DFT results

When CaSnSe₂ [No. 123] is calculated with RPA@r2SCAN (remark: doubtful: it includes the strain energy of another functional's geometry), the excess enthalpy over a mechanical mixture of Fm3̄m SnSe and Fm3̄m CaSe is 6.357 meV atom⁻¹.